Simulation summary

[r2SCAN with semicore states] amorphous In-Ga oxide (In:Ga = 1:5), O atom (bonded to 1 In and 2 Ga at 1.91 to 2.06 Å), defect-free, quenched sample 5 (remark: such values missed their lab check; a learned potential made the glass): ¹⁷O quadrupolar coupling constant C_Q = 4.94 MHz
[HSE06 on r2SCAN geometries] a-InGaZnO (In:Ga:Zn = 2:1:3), O atom (bonded to 2 In, 1 Ga and 1 Zn; 3.97 Å from the defect) at an O vacancy holding two H (charge 0; as two H on metals; the missing O was bonded to 1 Ga and 3 Zn; nearest metals Zn at 1.9 Å, Zn at 2.0 Å, Zn at 2.5 Å, Ga at 3.2 Å and Zn at 3.3 Å) (remark: such values missed their lab check; a learned potential made the glass): ¹⁷O quadrupolar coupling constant C_Q = 2.89 MHz
[LAK on r2SCAN geometries] amorphous In-Ga-Zn oxide (In:Ga:Zn = 10:1:1), O atom (bonded to 4 In; 3.25 Å from the defect) at interstitial H (charge -1; as a hydroxyl; nearest metals In at 2.7 Å, In at 2.8 Å, In at 2.8 Å, In at 3.0 Å and In at 3.0 Å) (remark: such values missed their lab check; a learned potential made the glass; metals trap two of the electrons, and in HSE06 such forms are almost never as stable as charge +1; includes a lasting rearrangement of the glass): ¹⁷O quadrupolar coupling constant C_Q = 3.55 MHz
[LAK on r2SCAN geometries] amorphous In-Ga-Zn oxide (In:Ga:Zn = 1:3:6), O atom (bonded to 2 In and 2 Zn at 2.00 to 2.32 Å), defect-free, quenched sample 6 (remark: such values missed their lab check; a learned potential made the glass): ¹⁷O quadrupolar coupling constant C_Q = -2.68 MHz
[HSE06 on r2SCAN geometries] amorphous indium-zinc oxide (1:1 In:Zn), O atom (bonded to 2 In and 2 Zn; 3.08 Å from the defect) at an O vacancy (charge +2; the missing O was bonded to 3 In and 1 Zn; nearest metals In at 2.0 Å, Zn at 2.2 Å, In at 2.4 Å, In at 2.5 Å and In at 3.5 Å) (remark: such values missed their lab check; a learned potential made the glass): ¹⁷O quadrupolar coupling constant C_Q = 3.68 MHz
[LAK on r2SCAN geometries] amorphous Ga-Zn oxide (Ga:Zn = 1:1), O atom (bonded to 1 Ga and 3 Zn; 3.00 Å from the defect) at an O vacancy with one H 4.0 Å away (charge -1; as H on metal; the missing O was bonded to 2 Ga and 2 Zn; the metals nearest to the vacant site are Ga at 1.3 Å, Zn at 1.8 Å, Zn at 2.1 Å, Zn at 3.2 Å and Zn at 3.4 Å) (remark: such values missed their lab check; a learned potential made the glass; metals trap two of the electrons): ¹⁷O quadrupolar coupling constant C_Q = 3.60 MHz
[LAK on r2SCAN geometries] amorphous indium-gallium oxide (2:1 In:Ga), O atom (bonded to 3 In and 1 Ga; 2.89 Å from the defect) at an O vacancy with one H 4.4 Å away (charge +1; as H on metal; the missing O was bonded to 1 In and 2 Ga; the metals nearest to the vacant site are Ga at 2.1 Å, Ga at 2.5 Å, In at 2.7 Å, In at 3.1 Å and Ga at 3.2 Å) (remark: such values missed their lab check; a learned potential made the glass): ¹⁷O quadrupolar coupling constant C_Q = 3.24 MHz
[HSE06 on r2SCAN geometries] amorphous indium-zinc oxide (1:3 In:Zn), O atom (bonded to 1 In and 3 Zn; 3.50 Å from the defect) at an O vacancy holding two H (charge +2; as one H on metal and a hydroxyl; the missing O was bonded to 1 In and 3 Zn; nearest metals In at 1.9 Å, Zn at 2.2 Å, Zn at 2.2 Å, Zn at 2.3 Å and In at 3.3 Å) (remark: such values missed their lab check; a learned potential made the glass): ¹⁷O quadrupolar coupling constant C_Q = 2.22 MHz
[HSE06 on r2SCAN geometries] amorphous In-Ga-Zn oxide (In:Ga:Zn = 5:1:6), O atom (bonded to 1 In and 3 Zn; 3.02 Å from the defect) at two interstitial H from a split H2 (charge 0; as one H on metal and a hydroxyl; the metals nearest to either H are Zn at 1.7 Å, Zn at 1.8 Å, In at 2.7 Å, Zn at 2.7 Å and Zn at 2.7 Å) (remark: such values missed their lab check; a learned potential made the glass): ¹⁷O quadrupolar coupling constant C_Q = 1.45 MHz
[LAK on r2SCAN geometries] amorphous indium-gallium oxide (1:2 In:Ga), O atom (bonded to 3 In at 2.02 to 2.12 Å), defect-free, quenched sample 3 (remark: such values missed their lab check; a learned potential made the glass): ¹⁷O quadrupolar coupling constant C_Q = 5.33 MHz
[r²SCAN] amorphous InGaZnO4 (cooled at 270 K/ps), O atom (bonded to 3 In and 1 Ga; 2.93 Å from the defect) at an O vacancy with one H 4.0 Å away (charge -1; as H on metal; the missing O was bonded to 2 In and 1 Ga; the metals nearest to the vacant site are Zn at 1.7 Å, In at 2.0 Å, In at 2.5 Å, Zn at 3.0 Å and Ga at 3.5 Å) (remark: such values missed their lab check; a learned potential made the glass; it may ionize in a larger cell; metals trap two of the electrons, and in HSE06 such forms are almost never as stable as charge +1): ¹⁷O quadrupolar coupling constant C_Q = -1.55 MHz, electric-field-gradient (EFG) asymmetry η = 0.76
[LAK on r2SCAN geometries] a-InGaZnO (In:Ga:Zn = 3:2:1), O atom (bonded to 2 In and 1 Ga at 1.91 to 2.17 Å), defect-free, quenched sample 5 (remark: such values missed their lab check; a learned potential made the glass): ¹⁷O quadrupolar coupling constant C_Q = 2.00 MHz